crystal & case & functional & bond-forming H···O distance [Å] & Mayer bond order of the forming H-O bond \\
\hline
first-order saddle point on the gas-phase protolysis pathway from Hf(CH3O)(NH2)3 + NH3 to Hf(NH2)4 + CH3OH & singlet path & ωB97X-D3(BJ) & 1.13 & 0.56 \\